Crystal  Space group  Method  Formation energy [eV per atom]
Cu2Si  P-62m, #189  PET-MAD-S 1.6 (machine-learned potential)  0.00